Calculated properties

1. a free-standing (001) film of 6 cation layers cut from monoclinic (P21/c) ZrO2, with 1 × (O added as a peroxide) on each face per 27 Å² cell: r2SCAN+rVV10 (remark: not checked against measurements) mean bond length of peroxide O bound to 2 cations (at the surface) 2.21 Å, mean Bader charge of peroxide O bound to 2 cations (at the surface) -0.68 e